First-principles data

Formula & Symmetry & Functional & Heat of formation [eV/atom] \\
\hline
PdPtAg$_{10}$ & C2/m & DFT-r2SCAN & -0.04 \\